Calculated properties

According to r2SCAN+rVV10, SnSeS2 in P21/m has a net magnetic moment of 0.0 μB per atom. According to a search for hops corrected in HSE06 (with a learned potential, which alone relaxed some or all structures), Hf7ZrO16 in I-4m2 (remark: here with no correction for the supercell's size) has a migration barrier for O by vacancies in all three directions, by HSE06 of 0.53 eV.